r2SCAN+rVV10 predicts that the reaction C4H9S* + H2O → BuSH + OH* at a full inhibitor layer of butanethiol (bound by BuSH + OH* → C4H9S* + H2O; 3.8 per nm²) on amorphous RuO2 film on Ru(0001) bearing 3.8 OH/nm² (model of the native oxide on Ru) (1.57 nm² of surface per supercell) (remark: a structure isn't fully relaxed; one patch of a glass that a learned potential made) has a d_TS(H–S) of the bond formed in the reaction of 1.42 angstrom, a d_TS(O–H) of the bond cleaved in the reaction of 1.60 angstrom, a shorter of the two scissile sulfur–ruthenium bond distances at the transition state of 2.41 angstrom, a longer of the two scissile S–Ru bond lengths in the TS geometry of 2.45 angstrom, a lower bound on the imaginary frequency along the reaction coordinate at the transition state of 575 cm⁻¹ and a ΔZPE‡ relative to the separated reactants of -0.03 eV.